Calculated properties

Task: estimate the rev-vdW-DF2//r2SCAN+rVV10 result for the reaction Hf(SCH3)3* + F* → Hf vacancy + HfF(SCH3)3(g) at a top Hf atom (originally bonded to 6 F; already out on the surface, 6.3 Å from its lattice site) on fluorinated monoclinic HfO₂(-111) surface at a F coverage of 18.3 nm⁻² (surface: rebuilt, cell area: 1.31 nm²) (remark: not checked against measurements; includes a rearrangement of the surface; the surface has many rebuilt forms, and lower ones may exist; the surface is metastable, as it has a lower form).
Answer: desorption energy of the etch product 2.97 eV